Q: What does rev-vdW-DF2 give for K replacing La (9-fold site) in monoclinic Pt<sub>2</sub>La<sub>2</sub>Ge<sub>3</sub> in #11 (substitution level 1/8)?
A: The density of states within about 0.4 eV of the Fermi level is 0.412 states/eV per atom.

Task: estimate the MS-PBEl result for monoclinic Ti<sub>3</sub>Hf<sub>5</sub>C<sub>8</sub> in #12.
Answer: density of states within about 0.4 eV of the Fermi level 0.228 states/eV per atom

Task: estimate the BEEF-vdW result for Co replacing Ni (next to 8 Cu and 2 Ni) in triclinic Cu<sub>9</sub>Ni<sub>3</sub>Y in #2 (substitution level 1/6).
Answer: density of states within about 0.4 eV of the Fermi level 0.552 states/eV per atom, spin polarisation near the Fermi level -14.79 %, net spin moment of the cell 1.413 μB and largest spin moment on one atom 1.242 μB

Task: estimate the DFT (r2SCAN) result for the neutral Ca vacancy (next to 3 Au and 4 Pt) in orthorhombic AuPtCa<sub>2</sub> in #38 (24 atoms/cell).
Answer: density of states within about 0.4 eV of the Fermi level 0.322 states/eV per atom

Task: estimate the optB86b-vdW result for P replacing N in rhombohedral Ca<sub>2</sub>N in #166 (substitution level 1/16).
Answer: density of states within about 0.4 eV of the Fermi level 0.319 states/eV per atom

Task: estimate the HISS result for Sb replacing Si (next to 4 Hf and 4 Si) in monoclinic HfSi<sub>2</sub> in #15 (substitution level 1/20).
Answer: density of states within about 0.4 eV of the Fermi level 0.248 states/eV per atom

Q: What does DFT (r2SCAN) give for tetragonal Zn<sub>3</sub>AgBa<sub>2</sub>Sb<sub>4</sub> in #115 (remark: doubtful)?
A: The density of states within about 0.4 eV of the Fermi level is 0.258 states/eV per atom.

Q: What does optB88-vdW give for orthorhombic Mo<sub>8</sub>W<sub>3</sub>Nb in #65?
A: The density of states within about 0.4 eV of the Fermi level is 0.592 states/eV per atom.

Q: What does r2SCAN+SOC give for orthorhombic AgPd<sub>3</sub>La<sub>4</sub> in #25?
A: The density of states within about 0.4 eV of the Fermi level is 0.811 states/eV per atom.

Q: What does MS0 give for a neutral Ti vacancy (next to 4 Mo, 4 Ni and 6 Ti) in Ti3MoNi2 in P4/mmm (24-atom cell)?
A: The density of states within about 0.4 eV of the Fermi level is 0.971 states/eV per atom.

Task: estimate the DFT (r2SCAN) result for monoclinic NiNb<sub>2</sub> in #12.
Answer: density of states within about 0.4 eV of the Fermi level 0.836 states/eV per atom

Q: What does rVV10 give for Sc replacing Nb in 2H-NbSe<sub>2</sub> in #194 (25% Sc doping)?
A: The density of states within about 0.4 eV of the Fermi level is 0.806 states/eV per atom.

Task: estimate the DFT (r2SCAN) result for the neutral Pd vacancy (site 2 of 4) in tetragonal Pd<sub>9</sub>TiMg<sub>2</sub> in #123 (48 atoms/cell).
Answer: density of states within about 0.4 eV of the Fermi level 0.772 states/eV per atom

Q: What does hybrid DFT (HSE06) give for Ca replacing Mg in cubic InIr<sub>2</sub>Mg in #225 (substitution level 1/8)?
A: The density of states within about 0.4 eV of the Fermi level is 0.249 states/eV per atom.

Q: What does DFT (PBEsol) give for Ni replacing Si (next to 1 Ir, 1 Si and 7 Y) in monoclinic IrY<sub>2</sub>Si<sub>2</sub> in #12 (substitution level 1/12) (remark: doubtful: the average over energy may be far from the value at the Fermi level itself, and can even change the other way)?
A: The density of states within about 0.4 eV of the Fermi level is 0.613 states/eV per atom.

Task: estimate the DFT (r2SCAN) result for a neutral Sc-on-Zr antisite defect in tetragonal Sn<sub>2</sub>ZrSc<sub>3</sub> in #115 (24 atoms/cell).
Answer: density of states within about 0.4 eV of the Fermi level 0.732 states/eV per atom

Task: estimate the DFT (r2SCAN) result for tetragonal Pd<sub>6</sub>NbMg in #123.
Answer: density of states within about 0.4 eV of the Fermi level 0.487 states/eV per atom

Task: estimate the DFT (PBEsol) result for hexagonal NbSc<sub>2</sub>B<sub>6</sub> in #191.
Answer: density of states within about 0.4 eV of the Fermi level 0.177 states/eV per atom, shear modulus (Hill average) 245.9 GPa, Young's modulus (Hill average) 548.9 GPa, elastic constant C11 598.9 GPa, elastic constant C12 50.21 GPa and elastic constant C13 103.6 GPa

Task: estimate the DFT-LDA result for Ag replacing Si in tetragonal Zr<sub>2</sub>Si in #140 (substitution level 1/8).
Answer: density of states within about 0.4 eV of the Fermi level 0.758 states/eV per atom

Q: What does mBEEF give for a neutral Mg vacancy in SrMg2ScAu4 in R-3m (32-atom cell)?
A: The density of states within about 0.4 eV of the Fermi level is 0.526 states/eV per atom.

Q: What does r2SCAN+SOC give for Sb substituting for Al in A15 Nb3Al in Pm-3n (1 in 8)?
A: The density of states within about 0.4 eV of the Fermi level is 1.157 states/eV per atom.

Task: estimate the DFT (PBEsol) result for a neutral O interstitial in Y2In5Sn in Pbam (32-atom cell).
Answer: density of states within about 0.4 eV of the Fermi level 0.433 states/eV per atom

Task: estimate the DFT (PBEsol) result for Ti replacing Hf in hexagonal IrCr<sub>3</sub>Hf<sub>2</sub> in #194 (25% Ti doping).
Answer: density of states within about 0.4 eV of the Fermi level 0.954 states/eV per atom

Q: What does optB88-vdW give for a neutral In-on-Sc antisite in ScInAl in P-6m2 (36-atom cell)?
A: The density of states within about 0.4 eV of the Fermi level is 0.464 states/eV per atom.